Calculated properties

OH-terminated amorphous SiO2 (4.1 OH nm⁻²), C atom (in a molecule with no bond to the surface; bonded to N and 2 C; C-N 1.36 Å, C-C 1.39 to 1.41 Å) of intact adsorbed benzotriazole, adsorbed at an areal density of 0.69/nm² | HSE06 ΔSCF on r2SCAN+rVV10 geometries (remark: its lab check passed, but had no case like this; one small patch, and a learned potential made the glass; the surface is metastable, as it has a lower form) | core-level C 1s binding energy (from the vacuum level of the adsorbate-free surface, calibrated to one measured line) 291.62 eV